{"compound": "Cl-terminated Si(001)-(2×1) stepped surface whose SB step edges are rebonded", "system": "reaction GeH2(g) + Cl* → GeH2Cl* (insertion in a surface bond) at a surface Si atom that is rebonded to a step, A = 4.73 nm² per surface cell", "method": "RPBE//r2SCAN+rVV10", "remark": "not checked against measurements", "activation barrier (from the adsorbed state) [eV]": 1.06, "transition-state energy (relative to the separated reactants) [eV]": 0.58, "reverse barrier [eV]": 1.91}
{"compound": "hydroxylated HfO2 (monoclinic) (-111), 2.3 terminal + 2.3 bridging OH/nm^2", "system": "reaction O-H* + HfCp(NMe2)3 → O-Hf(NMe2)3* + CpH (first ligand exchange), A = 1.31 nm² per surface cell", "method": "ωB97M-V//r2SCAN+rVV10", "remark": "r2SCAN+rVV10 missed its lab check on barriers; a higher saddle may lie on the way; a lower path may exist", "activation barrier (from the adsorbed state) [eV]": 0.84, "transition-state energy (relative to the separated reactants) [eV]": -0.48, "reverse barrier (from the adsorbed products) [eV]": 2.86, "overall barrier (largest rise from any state to a later one, desorption included) [eV]": 0.84}
{"compound": "amorphous SiO2 with 4.1 OH per nm²", "system": "reaction O-H* + SiH2(NEt2)2 → O-SiH(NEt2)2* + H2 (first ligand exchange), 1.45 nm² cell", "method": "HSE06-D3(BJ)//r2SCAN+rVV10", "remark": "r2SCAN+rVV10 missed its lab check on barriers; one patch of a glass that a learned potential made", "activation barrier (from the adsorbed state) [eV]": 1.46, "transition-state energy (relative to the separated reactants) [eV]": 0.18, "reverse barrier (from the adsorbed products) [eV]": 2.21, "overall barrier (largest rise from any state to a later one, desorption included) [eV]": 1.46}
{"compound": "bare (0001) face of ruthenium", "system": "reaction C5H9O2* → C4H9* + CO2 at a full inhibitor layer of pivalic acid (bound by tBuCOOH → C5H9O2* + ½ H2; 3.8 per nm²), A = 1.57 nm² per cell", "method": "r2SCAN+rVV10", "remark": "this method missed its lab check on layers' densities and losses; a higher saddle may lie on the way; other bonds change too", "activation barrier [eV]": 1.49}
{"compound": "clean Ge(001)-(2×1) under +1.5% biaxial strain", "system": "reaction AsH3(g) → AsH2* + H* (dissociative adsorption) at the two atoms of one dimer (bare Ge and bare Ge), A = 2.64 nm² per surface cell", "method": "HSE06-D3(BJ)//r2SCAN+rVV10", "remark": "r2SCAN+rVV10 missed its lab check on barriers", "activation barrier (from the adsorbed state) [eV]": 0.76, "transition-state energy (relative to the separated reactants) [eV]": -0.19, "reverse barrier [eV]": 1.65}
{"compound": "dimerized Si0.5Ge0.5(100)-(2×1) with all dimer atoms singly capped by hydrogen", "system": "etch step (*Ge)Si(OH)3 + H2O(g) → *GeH + Si(OH)4(g) (H2O breaking the last Si-Ge back bond; once the site has reacted with 2 H2O), reaction site: Si, initial bonds to O: 1.63, 1.64 and 1.64 Å, to Ge: 2.39 Å, bond broken: 2.39 Å, cell area: 1.22 nm²", "method": "r2SCAN+rVV10", "remark": "this method missed its lab check on barriers; one random arrangement of the alloy", "activation barrier (from the adsorbed state) [eV]": 1.13, "transition-state energy (relative to the separated reactants) [eV]": 0.66}
{"compound": "hydroxylated α-Al2O3(0001) with 15.3 bridging OH/nm²", "system": "reaction O-H* + O-SiH2(NEt2)* → (O)2SiH2* + HNEt2 (later ligand exchange; following O-H* + SiH2(NEt2)2 → O-SiH2(NEt2)* + HNEt2; the grafted Si is bonded to one O of the surface), A = 1.37 nm² per surface cell", "method": "RPBE//r2SCAN+rVV10", "remark": "r2SCAN+rVV10 missed its lab check on barriers; a higher saddle may lie on the way", "activation barrier [eV]": 1.02, "reverse barrier (from the adsorbed products) [eV]": 0.42}
{"compound": "monolayer WS2", "system": "etch step ClF3(g) → ClF2 (near the surface, with no covalent bond to it) + F (on 1 S), where the ClF2 is held as an anion (ClF3 breaking its Cl-F bond), simulation cell of 1.39 nm²", "method": "HSE06-D3(BJ)//r2SCAN+rVV10", "remark": "not checked against measurements", "activation barrier (from the adsorbed state) [eV]": 0.77, "transition-state energy (relative to the separated reactants) [eV]": 0.44, "reverse barrier [eV]": 0.69, "overall barrier (largest rise from any state to a later one) [eV]": 0.77}
{"compound": "clean Si(001)-2×1 terminated by a monolayer of Ge", "system": "reaction S (adatom) + Ge (top layer) → S (top layer) + Ge (adatom) (an adatom's exchange into the top layer), A = 2.36 nm² per surface cell", "method": "HSE06-D3(BJ)//r2SCAN+rVV10", "remark": "not checked against measurements; a spin crossing wasn't calculated; its electronic state is in doubt", "activation barrier [eV]": 1.14, "reverse barrier [eV]": 1.52}
{"compound": "AlN(10-10), with one NH2 on each top Al and one H on each top N", "system": "reaction N-H* + SiH(NMe2)3 → N-SiH(NMe2)2* + HNMe2 (first ligand exchange), 0.93 nm² cell", "method": "r2SCAN+rVV10", "remark": "this method missed its lab check on barriers; other bonds change too", "activation barrier (from the adsorbed state) [eV]": 1.31, "transition-state energy (relative to the separated reactants) [eV]": 0.59, "reverse barrier (from the adsorbed products) [eV]": 1.35, "overall barrier (largest rise from any state to a later one, desorption included) [eV]": 1.31}
{"compound": "Cu2O(100) with 5.6×10¹⁴ cm⁻² bridging OH (copper native oxide model)", "system": "reaction RuCp2 → C10H9Ru* + H* (by C-H scission; RuCp2 = bis(cyclopentadienyl)ruthenium), A = 1.43 nm² per cell", "method": "rev-vdW-DF2//r2SCAN+rVV10", "remark": "r2SCAN+rVV10 missed its lab check on barriers; a higher saddle may lie on the way", "activation barrier (from the adsorbed state) [eV]": 1.56, "transition-state energy (relative to the separated reactants) [eV]": 0.90}
{"compound": "amorphous Si3N4 with 4.3 NH2 and 4.3 NH per nm²", "system": "reaction BuCCH → C6H9* + H* (by C-H scission, opening one of the surface's Si-N bonds; BuCCH = 1-hexyne), 1.16 nm² cell", "method": "r2SCAN+rVV10", "remark": "this method missed its lab check on barriers; its edge-sharing tetrahedra may be unusually reactive; one patch of a glass that a learned potential made; the slab has a lower form", "activation barrier (from the adsorbed state) [eV]": 1.61, "transition-state energy (relative to the separated reactants) [eV]": 0.82}
{"compound": "TiN (100), bare", "system": "reaction TiI4 → TiI3* + I*, A = 1.16 nm² per cell", "method": "rev-vdW-DF2//r2SCAN+rVV10", "remark": "r2SCAN+rVV10 missed its lab check on barriers", "activation barrier (from the adsorbed state) [eV]": 0.74, "transition-state energy (relative to the separated reactants) [eV]": -3.10}
{"compound": "GaN (000-1) surface, 2×2, Ga adatoms, otherwise adsorbate-free", "system": "reaction C3H8(g) → CH(CH3)2* + H* (dissociative adsorption; CH(CH3)2 goes to the Ga adatom and H to the N rest atom) at an adatom and the nearest rest atom (bare Ga and bare N), A = 1.05 nm² per surface cell", "method": "HSE06-D3(BJ)//r2SCAN+rVV10", "remark": "r2SCAN+rVV10 missed its lab check on barriers", "activation barrier (from the adsorbed state) [eV]": 1.09, "transition-state energy (relative to the separated reactants) [eV]": 0.55, "reverse barrier [eV]": 3.36, "overall barrier (largest rise from any state to a later one) [eV]": 1.09}
{"compound": "amorphous InGaZnO4", "system": "reaction In-O + H2O → In-OH + H-O of one molecule with one In-O bond, at one 2.27 Å bond picked as typical, with the attacked In bonded to 6 O, and the leaving O to 2 Ga, 1 Zn and 1 In at angles of 95°, 96° and 96° to the bond", "method": "r2SCAN on r2SCAN+rVV10 geometries", "remark": "barely checked against measurements; a learned potential made the glass; other bonds change too; probably about 0.2 eV too low, to judge by coupled cluster on molecules; the search is unsure in glasses with a metal; includes the molecule's move from another atom, where it may react more easily; the attacked bond doesn't fully break; a higher saddle may lie on the way", "activation barrier (from the molecule's lowest state beside the bond) [eV]": 1.01}
{"compound": "bare W(110)", "system": "reaction C2H5O* → C2H5* + O* at a full inhibitor layer of ethanol (bound by EtOH → C2H5O* + ½ H2; 6.7 per nm²), 1.48 nm² cell", "method": "optB88-vdW//r2SCAN+rVV10", "remark": "r2SCAN+rVV10 missed its lab check on layers' densities and losses; a lower path may exist", "activation barrier [eV]": 0.82}
{"compound": "H-capped 4H-SiC(000-1)", "system": "reaction SiH2Cl2(g) + H* → SiH2Cl* + HCl(g) (exchange with a surface group; the two bonds swap partners) at a surface C atom, in-plane supercell area of 0.98 nm²", "method": "HSE06-D3(BJ)//r2SCAN+rVV10 with a ωB97M-V cluster correction", "remark": "not checked against measurements", "activation barrier (from the adsorbed state) [eV]": 2.60, "transition-state energy (relative to the separated reactants) [eV]": 2.22, "reverse barrier (from the adsorbed products) [eV]": 2.17, "overall barrier (largest rise from any state to a later one, desorption included) [eV]": 2.60}